Calculated properties

r2SCAN run on tetragonal Mn2Ni4Al3 in I4/mmm, No. 139, (1 1 2) face finished: surface energy = 1.79 J/m²
r2SCAN run on hexagonal LaGaAl in P63/mmc, No. 194, (0001) face finished: surface energy = 1.32 J/m²
r2SCAN+U run on triclinic Lu3CuO6 in P-1, No. 2, (1 -1 0) face finished: surface energy = 1.02 J/m²
r2SCAN+rVV10 run on NdTh2Sb3Te in Cc, (10-1) surface (remark: may be polar) finished: surface energy = 1.03 J/m²
r2SCAN run on cubic Nb3MoMn8Sn4 in Pm-3m, No. 221, (1 0 0) face finished: surface energy = 1.44 J/m²
r2SCAN+rVV10 run on hexagonal Mo2Mn3Si in P63/mmc, No. 194, (0001) face finished: surface energy = 2.96 J/m²
r2SCAN run on monoclinic MoSi2O7 in C2, No. 5, (2 0 1) face finished: surface energy = 0.99 J/m²
r2SCAN+U run on Cu2NiCl6 in C2/m, (001) surface finished: surface energy = 0.02 J/m²
r2SCAN+rVV10 run on chalcopyrite zinc tin arsenide in I-42d, No. 122, (1 0 1) face (remark: may be polar) finished: surface energy = 0.93 J/m²
r2SCAN run on monoclinic La2MgGeO6 in Cc, No. 9, (2 2 -3) face finished: surface energy = 1.27 J/m²
r2SCAN run on Cs2InSbCl6 in Fm-3m, (111) surface, another cut finished: surface energy = 0.12 J/m²
r2SCAN+rVV10 run on hexagonal ordered InTe0.5Se0.5 in P-6m2, No. 187, (11-24) face finished: surface energy = 0.60 J/m²
r2SCAN run on tetragonal MnFe3PdB4 in P42mc, No. 105, (1 1 0) face finished: surface energy = 2.02 J/m²
r2SCAN run on orthorhombic Sr3Ca5Mn8O24 in Pmc21, No. 26, (1 0 0) face (remark: may be polar) finished: surface energy = 1.30 J/m²
r2SCAN+rVV10 run on tetragonal LaSbS in P4/nmm, No. 129, (1 1 1) face finished: surface energy = 0.76 J/m²
r2SCAN run on monoclinic ScBe4C2N in P21/m, No. 11, (1 0 -1) face finished: surface energy = 1.34 J/m²
r2SCAN run on monoclinic Be4Ga2Ge3SiN10 in C2, No. 5, (0 5 1) face (remark: may be polar) finished: surface energy = 2.32 J/m²
r2SCAN run on monoclinic Ca6Mg3Al in P21/m, No. 11, (1 0 0) face finished: surface energy = 0.66 J/m²
r2SCAN+rVV10 run on orthorhombic Na4CdO3 in Imm2, No. 44, (0 5 1) face (remark: may be polar) finished: surface energy = 0.74 J/m²
r2SCAN run on Mn4Ni3Al in Imm2, (112) surface finished: surface energy = 2.00 J/m²
PBEsol run on cubic Pd2NiIn in Fm-3m, No. 225, (3 3 1) face, spin polarization neglected finished: surface energy = 1.62 J/m²
r2SCAN run on ε-tantalum nitride in P-62m, No. 189, (11-22) face finished: surface energy = 2.72 J/m²
r2SCAN run on orthorhombic Sc4PtGa3 in Amm2, No. 38, (3 1 1) face finished: surface energy = 1.38 J/m²
r2SCAN+rVV10 run on Au2AgPb in Fm-3m, (331) surface finished: surface energy = 0.85 J/m²